DFT results

| crystal | space group | system | theory | remark | result | observed |
|---|---|---|---|---|---|---|
| WNb2C3 | Amm2 | on the lattice of WMo2C3 | mBEEF | - | average DOS within approximately ±0.2 eV of the Fermi level 0.533 states/eV per atom | - |
| NbNiSn | F-43m | at 1.5 GPa | HSE12s | - | average DOS within approximately ±0.2 eV of the Fermi level 0.714 states/eV per atom; average vF 3.640 10⁵ m/s | - |
| Pd1 Ru1 Si2 Zr1 | I4̄m2, tetragonal | - | r2SCAN-L | - | computed energy gap 0.00 eV | - |
| Cl5 F1 K1 Na2 Pd1 | Cm, monoclinic | - | DFT-HSE06 | - | volume 24.5 Å³/atom | - |
| GaAlO2 | R-3m | -2.4% uniaxial strain along [1-100] | DFT-r2SCAN | - | lowest q = 0 optical phonon frequency ν_opt (minus sign if imaginary) 120.9 cm^-1 | - |
| F1 O3 Se1 Y1 | P2₁/m, monoclinic | +1.5% uniaxial strain along [100] | SCAN0 | - | computed energy gap 6.40 eV | - |
| Mg5 Pd1 | P6̄2m, hexagonal | - | RPA@r2SCAN | - | formation energy -0.22 eV atom⁻¹ | - |
| Ca2 S5 Se1 Sn4 | Cmmm, orthorhombic | - | PET-OMat-S (machine-learned potential) | - | formation energy -0.97 eV atom⁻¹ | - |
| Ge1 Mo1 Si1 | P3₂12, trigonal | at 6 GPa | HISS | - | computed energy gap 0.63 eV | - |
| Ga2 Ni1 Y1 | R3̄m, rhombohedral | on the lattice of YNiSi2 | DFT-HSE06 | - | average DOS within approximately ±0.2 eV of the Fermi level 0.342 states/eV per atom; average vF 6.437 10⁵ m/s | - |
| Co1 Ta1 Ti1 | Ima2, orthorhombic | - | EAM (force field) | - | max. Γ phonon freq. (computed cell) 328.6 cm^-1; ΔH_mix relative to Ta₂Co (I4/mcm) and Ti₂Co (I4/mcm) 78.41 meV/atom | - |
| Cu1 Mo1 Pt2 | Pmmm, orthorhombic | - | r2SCAN+SOC | - | average DOS within approximately ±0.2 eV of the Fermi level 0.710 states/eV per atom; average vF 4.351 10⁵ m/s | - |
| HfS2 | Fd-3m | - | PET-MAD-S 1.6+D3(BJ) (machine-learned potential) | - | volume 22.6 Å³/atom | - |
| Ba2 Mn1 O2 Sb2 Zn2 | I4/mmm, tetragonal | - | DFT-HSE06 | - | total magnetic moment per atom 0.55 μ_B/atom | - |
| Ca1 Ga4 | I4/mmm, tetragonal | - | DFT-r2SCAN | doubtful: two programs disagree under PBEsol | c lattice constant 10.63 Å | a = 4.365, c = 10.65 Å (BaAl4 type) |
| double perovskite Sr₂CrSbO₆ | C2/m, monoclinic | - | HISS | - | computed energy gap 4.49 eV | - |